DFT results

1. Cs1 I2 K1 O6 (#6): DFT-PBEsol (remark: doubtful: two programs disagree under PBEsol) energy of formation -1.11 eV/atom
2. brownmillerite Sr$_{2}$In$_{2}$O$_{5}$ (#46), P$_{\mathrm{O}}$ center (site 1 of 3), sublattice concentration 1/20: TASK net spin moment of the cell 1 μB, largest spin moment on one atom 0.405 μB
3. Ba3 Pd1 Sr2 (#71): DFT (r2SCAN) volume 53.5 Å³/atom
4. Hf3ZrC2N2 (R3m): PET-OMAD-S (machine-learned potential) energy of formation -1.55 eV/atom
5. Co7 Pd1 (#187), neutral V$_{\mathrm{Co}}$ center (site 1 of 3), 24 atoms/cell: hybrid DFT (HSE06) (remark: doubtful: the run may have ended in a false, metastable or unconverged electronic or spin state) density of states within about 0.4 eV of the Fermi level 0.302 states/eV per atom, spin polarisation near the Fermi level -34.57 %, net spin moment of the cell 40.76 μB, largest spin moment on one atom 2.195 μB
6. (0 1 0)-oriented Mo2 W3 surface (#69), thickness t = 4.5 Å: DFT-PBEsol surface energy 3.27 J/m2
7. (10-10)-oriented Cu1 In1 Y1 surface (#189), thickness t = 12.9 Å: SG4 density of states within about 0.2 eV of the Fermi level 0.715 states/eV per atom
8. Ag2 Ge1 La1 Sn1 (#107): PET-OMAD-S (machine-learned potential) energy of formation -0.48 eV/atom
9. Ni2 Sn1 Zr1 (#194): PBEsol+DMFT largest lasting moment of a d shell in the paramagnet 0.077 μB, largest instantaneous moment of a d shell 1.000 μB, mass enhancement of the quasiparticles 1.228
10. Cr4 V1 W3 (#123), Ti$_{\mathrm{V}}$ center, sublattice concentration 1/4: DFT (r2SCAN) lattice constant a 2.994 Å, lattice constant c 11.94 Å, mean distance from the doped site to its 8 nearest neighbours 2.590 Å, change in volume per atom 0.608 %
11. C13 Nb7 P1 Ta7 V7 (#146): HSE12s+SOC density of states within about 0.4 eV of the Fermi level 0.347 states/eV per atom
12. Hg1 Na1 O4 P1 (#63), S$_{\mathrm{O}}$ center (site 2 of 2), sublattice concentration 1/16: SevenNet-l3i5 (machine-learned potential) substitution energy 2.54 eV
13. As1 Ca4 Cs4 P1 Sb2 (#107): mBJ (remark: doubtful) hole mass (harmonic mean over directions) 2.060 m_e
14. (1 0 0)-oriented B2 Ti2 W1 surface (#127), thickness t = 9.0 Å: hybrid DFT (HSE06) calculated band gap 0.00 eV
15. Au1 Cl4 K1 (#14), Mg$_{\mathrm{Au}}$ center (site 1 of 2), sublattice concentration 1/4: DSH calculated gap between filled and empty levels 4.075 eV, net spin moment of the cell 1 μB, largest spin moment on one atom 0.401 μB
16. Mo4 Nb5 W1 (#123): r2SCAN+SOC (remark: doubtful) density of states within about 0.2 eV of the Fermi level 0.634 states/eV per atom
17. Mg1 Ni1 O2 (#47), Cu$_{\mathrm{Ni}}$ center, sublattice concentration 1/8: revPBE0 net spin moment of the cell 1 μB, largest spin moment on one atom 1.701 μB
18. I2 Rb1 Tl1 (#160): hybrid DFT (HSE06) volume 48.3 Å³/atom
19. Al1 C1 Nb2 (#8): DFT (r2SCAN) volume 14.6 Å³/atom
20. (0 1 0)-oriented Ba1 N3 W1 surface (#12), thickness t = 7.7 Å: DFT-PBEsol electron affinity 2.01 eV
21. (11-20)-oriented Pt3 Si6 Ti1 surface (#156), thickness t = 5.7 Å: DFT-PBEsol work function 4.64 eV
22. pyrochlore In$_{2}$Si$_{2}$O$_{7}$: DD-RSH-CAM calculated widest gap near the Fermi level 5.018 eV, calculated gap between filled and empty levels 5.018 eV
23. Al1 Ca1 Pt1 (#57): hybrid DFT (HSE06) density of states within about 0.4 eV of the Fermi level 0.353 states/eV per atom
24. Ca1 Mg1 O8 Ti4 (#38): GFN1-xTB (tight binding) transverse speed of sound in a polycrystal 3.777 km/s, elastic Debye temperature 621.3 K
25. Cu3 Ga8 Pd2 (#65): r2SCAN+SOC (remark: doubtful: it includes the strain energy of another functional's geometry) energy of formation -0.23 eV/atom
26. Rb4CdP2 (R-3m): PBEsol+D3(BJ) elastic constant C33 42.01 GPa, elastic constant C44 6.85 GPa, Poisson's ratio (Hill average) 0.308, longitudinal speed of sound in a polycrystal 3.153 km/s, transverse speed of sound in a polycrystal 1.660 km/s, elastic Debye temperature 166.3 K
27. Br1 Cl1 O2 Tl2 (#25): MS1 hole mass (harmonic mean over directions) 1.948 m_e
28. (1 0 0)-oriented Co1 Rh2 Sn1 surface (#139), thickness t = 6.0 Å: MS1 work function 4.53 eV
29. bixbyite In$_{2}$O$_{3}$ (#206), Ag$_{\mathrm{In}}$ center (site 1 of 2), sublattice concentration 1/16: DFT-PBEsol substitution energy 4.79 eV
30. Zn3S2Se (Cmc21), (110) surface, 7.6 Å film: PBEsol+D3(BJ) (remark: doubtful: it includes the strain energy of another functional's geometry) surface energy 0.68 J/m2
31. Au8 Bi1 Cu4 (#12), neutral Bi$_{\mathrm{Au}}$ center (site 2 of 4), 26 atoms/cell: hybrid DFT (HSE06) density of states within about 0.4 eV of the Fermi level 0.288 states/eV per atom
32. (1 0 0)-oriented Hg3 S1 Se2 surface (#36), thickness t = 12.8 Å: DFT (r2SCAN) mean distance to the nearest neighbour 2.573 Å, distance between the film's outermost nuclei 11.12 Å, shortest distance between two atoms 2.513 Å